DFT results

crystal	symmetry	case	functional	result
HfTi₂VO₈	Pm	neutral vacancy on the Ti sublattice (site 1 of 2), periodic cell with 24 atoms	WC	net spin moment of the cell 2 μB; largest spin moment on one atom 0.586 μB
Bi4SeTe5	-	sheet	HSE06+D3(BJ)	calculated widest gap near the Fermi level 1.313 eV; calculated gap between filled and empty levels 1.313 eV
SiO₂ (silica)	Cc	(010) face, d_slab = 13.2 Å	PBE	mean distance to the nearest neighbour 1.594 Å; distance between the film's outermost nuclei 12.15 Å; shortest distance between two atoms 1.539 Å
GeSiN₂O	P2₁	(001) face, d_slab = 9.6 Å	PBEsol	mean distance to the nearest neighbour 1.701 Å; distance between the film's outermost nuclei 7.933 Å; shortest distance between two atoms 1.661 Å